{"compound": "monoclinic MoWO4Cl4", "space_group": "Pm, monoclinic", "method": "r²SCAN+rVV10", "mean distance from Mo to its 2 nearest neighbours [Å]": 1.729}